formula	case	theory	remark	result
amorphous Ga-Zn mixed oxide with a molar Ga-to-Zn ratio of 1:5	O atom (neighbours Zn at 1.93 Å (which has 3 O), Zn at 1.97 Å (4 O), Zn at 2.01 Å (4 O), Zn at 2.02 Å (4 O); 2.79 Å from the defect) at an O vacancy (charge 0; the missing O was bonded to 5 Zn; nearest metals Zn at 1.9 Å, Zn at 2.0 Å, Zn at 2.1 Å, Zn at 2.4 Å and Zn at 2.6 Å), broadening of 1 eV, energy axis shifted so the ZnO peak matches experiment	LAK with a full core hole on r2SCAN geometries	such values missed their lab check; a learned potential made the glass	X-ray absorption onset E_onset at the O K edge (0.25 Mb criterion) 531.76 eV; O K-edge absorption centroid position in the 528–548 eV window 538.55 eV; photon energy of the 1st of 3 absorption maxima at the oxygen K edge 534.1 eV; energy position of oxygen K-edge XANES peak 2 of 3 536.3 eV; O K-edge XANES peak position (peak 3 of 3) 545.1 eV
amorphous In-Ga oxide (In:Ga = 1:5)	O atom (neighbours Ga at 1.88 Å (which has 5 O), Ga at 1.88 Å (5 O), Ga at 1.97 Å (5 O)), defect-free, quenched sample 4, 1 eV broadening, energy scale calibrated to ZnO's measured peak	r2SCAN with a full core hole	such values missed their lab check; a learned potential made the glass	X-ray absorption onset E_onset at the O K edge (0.25 Mb criterion) 532.58 eV; O K-edge absorption centroid position in the 528–548 eV window 539.01 eV; photon energy of the 1st of 2 absorption maxima at the oxygen K edge 535.0 eV; energy position of oxygen K-edge XANES peak 2 of 2 539.9 eV
a-In–Ga–Zn–O with cation ratio In:Ga:Zn = 5:1:3	O atom (neighbours Zn at 1.97 Å (which has 4 O), Zn at 2.10 Å (5 O), In at 2.10 Å (6 O), In at 2.15 Å (5 O)), melt-quench model no. 6, without defects, 1 eV smearing, energy calibration from the experimental ZnO peak position	r2SCAN with half a core hole	such values missed their lab check; a learned potential made the glass	X-ray absorption onset E_onset at the O K edge (0.25 Mb criterion) 531.51 eV; O K-edge absorption centroid position in the 528–548 eV window 538.86 eV; photon energy of the 1st of 3 absorption maxima at the oxygen K edge 534.2 eV; energy position of oxygen K-edge XANES peak 2 of 3 537.3 eV; O K-edge XANES peak position (peak 3 of 3) 541.4 eV
a-In–Ga–Zn–O with cation ratio In:Ga:Zn = 2:1:3	mean spectrum of 8 random O atoms, melt-quench model no. 6, without defects, 1 eV smearing, energy calibration from the experimental ZnO peak position	r2SCAN with half a core hole	such values missed their lab check; a learned potential made the glass	X-ray absorption onset E_onset at the O K edge (0.25 Mb criterion) 531.63 eV; O K-edge absorption centroid position in the 528–548 eV window 538.61 eV; photon energy of the 1st of 2 absorption maxima at the oxygen K edge 535.9 eV; energy position of oxygen K-edge XANES peak 2 of 2 538.3 eV
amorphous In-Ga oxide (In:Ga = 1:1)	O atom (neighbours Ga at 1.82 Å (which has 4 O), Ga at 2.08 Å (4 O), In at 2.15 Å (6 O), In at 2.27 Å (6 O); 2.36 Å from the defect) at an O vacancy (charge 0; the missing O was bonded to 1 In and 2 Ga; nearest metals In at 1.5 Å, Ga at 1.8 Å, Ga at 2.5 Å, Ga at 3.0 Å and Ga at 3.6 Å), 1 eV broadening, energy scale calibrated to ZnO's measured peak	LAK with a full core hole on r2SCAN geometries	such values missed their lab check; a learned potential made the glass	X-ray absorption onset E_onset at the O K edge (0.25 Mb criterion) 531.88 eV; O K-edge absorption centroid position in the 528–548 eV window 538.70 eV; photon energy of the 1st of 4 absorption maxima at the oxygen K edge 533.9 eV; energy position of oxygen K-edge XANES peak 2 of 4 538.5 eV; O K-edge XANES peak position (peak 3 of 4) 541.7 eV; O K-edge XANES peak energy (peak 4 of 4) 546.5 eV
amorphous In-Ga-Zn oxide (In:Ga:Zn = 2:3:1)	O atom (neighbours Ga at 1.82 Å (which has 4 O), Ga at 1.85 Å (5 O), Zn at 1.94 Å (4 O)), defect-free, quenched sample 3, 1 eV broadening, energy scale calibrated to ZnO's measured peak	r2SCAN with a full core hole	such values missed their lab check; a learned potential made the glass	X-ray absorption onset E_onset at the O K edge (0.25 Mb criterion) 532.89 eV; O K-edge absorption centroid position in the 528–548 eV window 538.74 eV; photon energy of the 1st of 2 absorption maxima at the oxygen K edge 535.2 eV; energy position of oxygen K-edge XANES peak 2 of 2 546.6 eV
a-In–Ga–Zn–O with cation ratio In:Ga:Zn = 4:2:3	O atom (neighbours Ga at 1.88 Å (which has 4 O), Zn at 1.97 Å (4 O), Zn at 2.08 Å (4 O), In at 2.18 Å (6 O)), melt-quench model no. 5, without defects, 1 eV smearing, energy calibration from the experimental ZnO peak position	r2SCAN with half a core hole	such values missed their lab check; a learned potential made the glass	X-ray absorption onset E_onset at the O K edge (0.25 Mb criterion) 532.56 eV; O K-edge absorption centroid position in the 528–548 eV window 538.92 eV; photon energy of the 1st of 3 absorption maxima at the oxygen K edge 534.6 eV; energy position of oxygen K-edge XANES peak 2 of 3 538.6 eV; O K-edge XANES peak position (peak 3 of 3) 543.1 eV
low-density amorphous structure of InGaZnO4 at 5.24 grams per cubic centimetre	O atom (neighbours Ga at 1.86 Å (which has 4 O), Ga at 2.02 Å (5 O), In at 2.24 Å (6 O), In at 2.37 Å (5 O); 3.37 Å from the defect) at an O vacancy (charge 0; the missing O was bonded to 2 Ga and 1 Zn; nearest metals Zn at 1.5 Å, Ga at 1.5 Å, Ga at 2.6 Å, In at 3.3 Å and In at 3.8 Å), broadening of 1 eV, energy axis shifted so the ZnO peak matches experiment	r2SCAN with a full core hole	such values missed their lab check; a learned potential made the glass; includes a lasting rearrangement of the glass	X-ray absorption onset E_onset at the O K edge (0.25 Mb criterion) 532.16 eV; O K-edge absorption centroid position in the 528–548 eV window 538.72 eV; photon energy of the 1st of 3 absorption maxima at the oxygen K edge 533.6 eV; energy position of oxygen K-edge XANES peak 2 of 3 537.8 eV; O K-edge XANES peak position (peak 3 of 3) 541.1 eV
a-In–Ga–Zn–O with cation ratio In:Ga:Zn = 1:2:1	O atom (neighbours Ga at 1.85 Å (which has 4 O), Ga at 1.92 Å (5 O), In at 2.06 Å (4 O)), melt-quench model no. 6, without defects, 1 eV smearing, energy calibration from the experimental ZnO peak position	r2SCAN with half a core hole	such values missed their lab check; a learned potential made the glass	X-ray absorption onset E_onset at the O K edge (0.25 Mb criterion) 532.54 eV; O K-edge absorption centroid position in the 528–548 eV window 539.17 eV; photon energy of the 1st of 4 absorption maxima at the oxygen K edge 534.8 eV; energy position of oxygen K-edge XANES peak 2 of 4 537.3 eV; O K-edge XANES peak position (peak 3 of 4) 540.6 eV; O K-edge XANES peak energy (peak 4 of 4) 545.0 eV
a-In–Ga–Zn–O with cation ratio In:Ga:Zn = 1:4:1	O atom (neighbours Ga at 1.81 Å (which has 4 O), Ga at 1.88 Å (5 O), Zn at 2.07 Å (5 O)), melt-quench model no. 5, without defects, 1 eV smearing, energy calibration from the experimental ZnO peak position	LAK with a full core hole on r2SCAN geometries	such values missed their lab check; a learned potential made the glass	X-ray absorption onset E_onset at the O K edge (0.25 Mb criterion) 532.26 eV; O K-edge absorption centroid position in the 528–548 eV window 538.89 eV; photon energy of the 1st of 4 absorption maxima at the oxygen K edge 534.0 eV; energy position of oxygen K-edge XANES peak 2 of 4 537.6 eV; O K-edge XANES peak position (peak 3 of 4) 541.2 eV; O K-edge XANES peak energy (peak 4 of 4) 545.6 eV
amorphous In-Zn mixed oxide with a molar In-to-Zn ratio of 1:2	O atom (neighbours Zn at 2.01 Å (which has 4 O), Zn at 2.03 Å (5 O), In at 2.05 Å (4 O), In at 2.25 Å (4 O); 2.44 Å from the defect) at an O vacancy (charge 0; the missing O was bonded to 4 In; nearest metals In at 1.7 Å, In at 1.8 Å, In at 2.5 Å, Zn at 2.9 Å and In at 2.9 Å), broadening of 1 eV, energy axis shifted so the ZnO peak matches experiment	r2SCAN with a full core hole	such values missed their lab check; a learned potential made the glass; includes a lasting rearrangement of the glass	X-ray absorption onset E_onset at the O K edge (0.25 Mb criterion) 531.08 eV; O K-edge absorption centroid position in the 528–548 eV window 538.62 eV; photon energy of the 1st of 4 absorption maxima at the oxygen K edge 532.0 eV; energy position of oxygen K-edge XANES peak 2 of 4 534.5 eV; O K-edge XANES peak position (peak 3 of 4) 537.6 eV; O K-edge XANES peak energy (peak 4 of 4) 541.6 eV
amorphous form of Ga2O3	O atom (of a hydroxyl; neighbours Ga at 1.87 Å (which has 4 O), Ga at 2.22 Å (5 O); H at 0.969 Å; 0.97 Å from the defect) at interstitial H (charge +1; as a hydroxyl; nearest metals Ga at 2.4 Å, Ga at 2.7 Å, Ga at 3.1 Å, Ga at 3.3 Å and Ga at 3.3 Å), broadening of 1 eV, energy axis shifted so the ZnO peak matches experiment	r2SCAN with a full core hole	such values missed their lab check; a learned potential made the glass	X-ray absorption onset E_onset at the O K edge (0.25 Mb criterion) 533.24 eV; O K-edge absorption centroid position in the 528–548 eV window 539.18 eV; photon energy of the 1st of 4 absorption maxima at the oxygen K edge 535.4 eV; energy position of oxygen K-edge XANES peak 2 of 4 538.6 eV; O K-edge XANES peak position (peak 3 of 4) 540.5 eV; O K-edge XANES peak energy (peak 4 of 4) 545.5 eV
amorphous In-Zn mixed oxide with a molar In-to-Zn ratio of 2:1	O atom (neighbours In at 2.10 Å (which has 5 O), In at 2.11 Å (3 O), In at 2.29 Å (6 O); 2.41 Å from the defect) at an O vacancy (charge 0; the missing O was bonded to 4 In; nearest metals In at 1.7 Å, In at 2.4 Å, In at 2.5 Å, In at 2.8 Å and Zn at 3.7 Å), broadening of 1 eV, energy axis shifted so the ZnO peak matches experiment	r2SCAN with half a core hole	such values missed their lab check; a learned potential made the glass; includes a lasting rearrangement of the glass	X-ray absorption onset E_onset at the O K edge (0.25 Mb criterion) 529.60 eV; O K-edge absorption centroid position in the 528–548 eV window 537.74 eV; photon energy of the 1st of 4 absorption maxima at the oxygen K edge 530.2 eV; energy position of oxygen K-edge XANES peak 2 of 4 532.5 eV; O K-edge XANES peak position (peak 3 of 4) 535.5 eV; O K-edge XANES peak energy (peak 4 of 4) 542.9 eV
amorphous Ga-Zn mixed oxide with a molar Ga-to-Zn ratio of 2:1	O atom (neighbours Ga at 1.94 Å (which has 4 O), Ga at 1.96 Å (4 O), Ga at 1.99 Å (4 O)), melt-quench model no. 3, without defects, 1 eV smearing, energy calibration from the experimental ZnO peak position	r2SCAN with half a core hole	such values missed their lab check; a learned potential made the glass	X-ray absorption onset E_onset at the O K edge (0.25 Mb criterion) 532.96 eV; O K-edge absorption centroid position in the 528–548 eV window 538.71 eV; photon energy of the 1st of 2 absorption maxima at the oxygen K edge 534.6 eV; energy position of oxygen K-edge XANES peak 2 of 2 538.3 eV
amorphous In-Zn mixed oxide with a molar In-to-Zn ratio of 1:1	O atom (neighbours Zn at 1.99 Å (which has 4 O), In at 2.10 Å (6 O), In at 2.23 Å (6 O), In at 2.28 Å (5 O)), melt-quench model no. 5, without defects, 1 eV smearing, energy calibration from the experimental ZnO peak position	r2SCAN with a full core hole	such values missed their lab check; a learned potential made the glass	X-ray absorption onset E_onset at the O K edge (0.25 Mb criterion) 531.84 eV; O K-edge absorption centroid position in the 528–548 eV window 538.19 eV; photon energy of the 1st of 2 absorption maxima at the oxygen K edge 534.0 eV; energy position of oxygen K-edge XANES peak 2 of 2 537.6 eV
a-In–Ga–Zn–O with cation ratio In:Ga:Zn = 1:3:6	O atom (of a hydroxyl; neighbours Zn at 1.94 Å (which has 4 O), Zn at 1.99 Å (5 O), Zn at 2.07 Å (5 O); H at 0.991 Å; 0.99 Å from the defect) at interstitial H (charge +1; as a hydroxyl; nearest metals Zn at 2.3 Å, Zn at 2.4 Å, Zn at 2.5 Å, Ga at 2.8 Å and Zn at 2.8 Å), broadening of 1 eV, energy axis shifted so the ZnO peak matches experiment	r2SCAN with a full core hole	such values missed their lab check; a learned potential made the glass	X-ray absorption onset E_onset at the O K edge (0.25 Mb criterion) 534.04 eV; O K-edge absorption centroid position in the 528–548 eV window 539.78 eV; photon energy of the 1st of 2 absorption maxima at the oxygen K edge 537.1 eV; energy position of oxygen K-edge XANES peak 2 of 2 539.3 eV
a-In–Ga–Zn–O with cation ratio In:Ga:Zn = 1:1:2	O atom (neighbours Zn at 1.92 Å (which has 4 O), Zn at 2.01 Å (3 O), Zn at 2.07 Å (4 O), Zn at 2.13 Å (4 O); 2.49 Å from the defect) at an O vacancy (charge 0; the missing O was bonded to 1 In and 3 Zn; nearest metals In at 1.6 Å, Zn at 1.8 Å, Zn at 2.3 Å, Zn at 2.4 Å and Ga at 3.6 Å), broadening of 1 eV, energy axis shifted so the ZnO peak matches experiment	LAK with a full core hole on r2SCAN geometries	such values missed their lab check; a learned potential made the glass	X-ray absorption onset E_onset at the O K edge (0.25 Mb criterion) 531.81 eV; O K-edge absorption centroid position in the 528–548 eV window 538.34 eV; photon energy of the 1st of 2 absorption maxima at the oxygen K edge 533.6 eV; energy position of oxygen K-edge XANES peak 2 of 2 540.7 eV
a-In–Ga–Zn–O with cation ratio In:Ga:Zn = 4:1:1	O atom (of a hydroxyl; neighbours In at 2.20 Å (which has 6 O), In at 2.21 Å (6 O), In at 2.38 Å (5 O); H at 0.967 Å; 0.97 Å from the defect) at interstitial H (charge +1; as a hydroxyl; nearest metals In at 2.6 Å, In at 2.7 Å, In at 2.7 Å, In at 3.0 Å and In at 3.1 Å), broadening of 1 eV, energy axis shifted so the ZnO peak matches experiment	r2SCAN with a full core hole	such values missed their lab check; a learned potential made the glass	X-ray absorption onset E_onset at the O K edge (0.25 Mb criterion) 533.26 eV; O K-edge absorption centroid position in the 528–548 eV window 538.82 eV; photon energy of the 1st of 2 absorption maxima at the oxygen K edge 535.1 eV; energy position of oxygen K-edge XANES peak 2 of 2 537.9 eV
amorphous Ga-Zn oxide (Ga:Zn = 1:1)	O atom (neighbours Ga at 1.85 Å (which has 4 O), Ga at 2.00 Å (6 O), Zn at 2.04 Å (4 O), Zn at 2.18 Å (3 O); 2.87 Å from the defect) at an O vacancy (charge 0; the missing O was bonded to 1 Ga and 2 Zn; nearest metals Zn at 1.4 Å, Ga at 1.7 Å, Zn at 1.9 Å, Ga at 3.1 Å and Ga at 3.4 Å), 1 eV broadening, energy scale calibrated to ZnO's measured peak	r2SCAN with half a core hole	such values missed their lab check; a learned potential made the glass	X-ray absorption onset E_onset at the O K edge (0.25 Mb criterion) 532.68 eV; O K-edge absorption centroid position in the 528–548 eV window 538.93 eV; photon energy of the 1st of 2 absorption maxima at the oxygen K edge 535.4 eV; energy position of oxygen K-edge XANES peak 2 of 2 540.0 eV
amorphous In-Ga mixed oxide with a molar In-to-Ga ratio of 1:2	O atom (neighbours Ga at 1.84 Å (which has 4 O), Ga at 1.87 Å (5 O), Ga at 1.89 Å (6 O)), melt-quench model no. 6, without defects, 1 eV smearing, energy calibration from the experimental ZnO peak position	r2SCAN with a full core hole	such values missed their lab check; a learned potential made the glass	X-ray absorption onset E_onset at the O K edge (0.25 Mb criterion) 532.77 eV; O K-edge absorption centroid position in the 528–548 eV window 539.54 eV; photon energy of the 1st of 2 absorption maxima at the oxygen K edge 534.5 eV; energy position of oxygen K-edge XANES peak 2 of 2 541.8 eV
a-In–Ga–Zn–O with cation ratio In:Ga:Zn = 3:2:1	O atom (neighbours Ga at 1.92 Å (which has 5 O), In at 2.09 Å (5 O), In at 2.16 Å (6 O), In at 2.47 Å (5 O); 3.69 Å from the defect) at an O vacancy (charge +2; the missing O was bonded to 2 In and 2 Ga; nearest metals In at 2.2 Å, Ga at 2.2 Å, Ga at 2.3 Å, In at 2.4 Å and In at 3.0 Å), broadening of 1 eV, energy axis shifted so the ZnO peak matches experiment	r2SCAN with a full core hole	such values missed their lab check; a learned potential made the glass; includes a lasting rearrangement of the glass	X-ray absorption onset E_onset at the O K edge (0.25 Mb criterion) 531.86 eV; O K-edge absorption centroid position in the 528–548 eV window 538.69 eV; photon energy of the 1st of 5 absorption maxima at the oxygen K edge 533.3 eV; energy position of oxygen K-edge XANES peak 2 of 5 536.1 eV; O K-edge XANES peak position (peak 3 of 5) 538.1 eV; O K-edge XANES peak energy (peak 4 of 5) 543.9 eV
amorphous Ga-Zn oxide (Ga:Zn = 5:1)	mean spectrum of 8 random O atoms, defect-free, quenched sample 6, 1 eV broadening, energy scale calibrated to ZnO's measured peak	r2SCAN with half a core hole	such values missed their lab check; a learned potential made the glass	X-ray absorption onset E_onset at the O K edge (0.25 Mb criterion) 532.71 eV; O K-edge absorption centroid position in the 528–548 eV window 539.28 eV; energy of the sole O K-edge XANES peak 535.2 eV
amorphous In-Zn mixed oxide with a molar In-to-Zn ratio of 5:1	O atom (of a hydroxyl; neighbours Zn at 2.01 Å (which has 4 O), In at 2.17 Å (5 O); H at 0.968 Å; 0.97 Å from the defect) at interstitial H (charge +1; as a hydroxyl; nearest metals Zn at 2.4 Å, In at 2.7 Å, In at 2.8 Å, In at 3.0 Å and In at 3.5 Å), broadening of 1 eV, energy axis shifted so the ZnO peak matches experiment	r2SCAN with a full core hole	such values missed their lab check; a learned potential made the glass	X-ray absorption onset E_onset at the O K edge (0.25 Mb criterion) 532.99 eV; O K-edge absorption centroid position in the 528–548 eV window 539.33 eV; photon energy of the 1st of 2 absorption maxima at the oxygen K edge 536.1 eV; energy position of oxygen K-edge XANES peak 2 of 2 542.2 eV
amorphous In-Zn mixed oxide with a molar In-to-Zn ratio of 1:5	O atom (neighbours Zn at 1.96 Å (which has 4 O), Zn at 2.01 Å (4 O), Zn at 2.06 Å (4 O), Zn at 2.08 Å (5 O)), melt-quench model no. 3, without defects, 1 eV smearing, energy calibration from the experimental ZnO peak position	r2SCAN with half a core hole	such values missed their lab check; a learned potential made the glass	X-ray absorption onset E_onset at the O K edge (0.25 Mb criterion) 531.59 eV; O K-edge absorption centroid position in the 528–548 eV window 538.53 eV; photon energy of the 1st of 3 absorption maxima at the oxygen K edge 533.9 eV; energy position of oxygen K-edge XANES peak 2 of 3 536.1 eV; O K-edge XANES peak position (peak 3 of 3) 541.6 eV